When RuCuAl (F-43m) is calculated with DFT (PBEsol) (remark: without LO-TO splitting), the highest zone-center phonon is 290 cm⁻¹.

When Bi2FeAlO6 (R3) is calculated with RPBE (remark: not the ground state), the magnetic moment is 0.50 μB per atom.

We ran PBE+D3(BJ) on kochkarite (PbBi4Te7) (P-3m1, trigonal) ([11-20] axis strained uniaxially by +1.6%) and found that its volume is 33.8 Å³ per atom.

We ran DFT (PBEsol) on InBAsP (Pmn21, orthorhombic) ((001) in-plane biaxial strain of -0.8%) and found that its longest distance from In to its first shell of neighbours is 2.614 Å and its strain normal to the (001) plane is 0.657 %.

When ordered Sn0.875Ge0.125O (Cm, monoclinic) is calculated with rev-vdW-DF2, the lattice constant a is 5.091 Å, the lattice constant b is 4.612 Å, the lattice constant c is 23.98 Å, the density is 6.085 g/cm³, the mean distance to the nearest neighbour is 2.122 Å and the β of the conventional cell is 90.72 °.

When MgCoO2 (P3m1, trigonal) is calculated with vdW-DF-C09, the magnetic moment is 0.73 μB per atom.

When hexagonal yttrium monoaluminate (P63/mmc, hexagonal) is calculated with r2SCAN meta-GGA, the electron effective mass is 0.41 electron masses.

When a sheet of CaHBr is calculated with DFT (PBEsol), the lattice constant a is 3.772 Å and the height between the outermost atoms is 5.246 Å.